Calculated properties

| crystal | space group | method | width of the hyperbolic range of photon energy [eV] | chroma C* | lightness L* | redness a* | yellowness b* | least plasma energy over polarisations [eV] |
|---|---|---|---|---|---|---|---|---|
| TaInSe2 | P-6m2, #187 | r2SCAN+rVV10 | 0.19 | 8 | 68 | 5 | 7 | 2.94 |
| FeNbGe | P-62m, #189 | r2SCAN+rVV10 | 0.00 | 4 | 78 | 1 | 4 | 1.42 |
| NbTa5C6 | C2/m, #12 | r²SCAN | 0.00 | 26 | 79 | 1 | 26 | 7.15 |
| Sc4BS3 | Cmmm | r²SCAN | 0.00 | 8 | 65 | 2 | 8 | 3.57 |
| Zn3Zr3N | Fd-3m, #227 | r²SCAN | 0.00 | 13 | 75 | -2 | 13 | 1.92 |
| YTh3 | C2/m | r2SCAN+rVV10 | 0.00 | 2 | 89 | 0.00 | -2 | 4.77 |
| NbSe5 | C2/m | r²SCAN | 0.37 | 2 | 73 | -2 | 0.0 | 1.07 |
| NiMoB2 | Pnma, #62 | r²SCAN | 0.00 | 5 | 77.5 | 5 | 1 | 2.28 |
| Hf4C3 | C2/m, #12 | r2SCAN+rVV10 | 0.00 | 2 | 71 | 1 | 2 | 2.73 |
| Sc4S3 | Cmmm, #65 | r²SCAN | 0.00 | 11 | 80.2 | 0.00 | 11 | 2.56 |
| γ-zirconium monohydride | - | r²SCAN | 0.00 | 2 | 74 | 2 | 0.0 | 3.19 |
| Ti8C3N4 | C2/m, #12 | r²SCAN | 0.00 | 11 | 75 | 5 | 10 | 3.49 |
| GaPdY | Pnma, #62 | r²SCAN | 0.00 | 12 | 77 | 5 | 12 | 3.07 |
| Mg8Ho3 | R-3m, #166 | r2SCAN+rVV10 | 0.00 | 3 | 82 | 0.00 | 3 | 3.41 |
| Pd2LiSb | Fm-3m, #225 | r2SCAN+rVV10 | 0.00 | 34 | 68 | 22 | 27 | 7.03 |
| CuSn2Sb3 | P3m1 | r2SCAN+rVV10 | 0.00 | 5 | 80.3 | 2 | -4 | 4.44 |